Simulation summary

Calculations on CdGa4P4S in No. 160 (-0.75% (10-10) biaxial strain) with HSE06 hybrid DFT yield a calculated band-gap energy of 2.37 eV.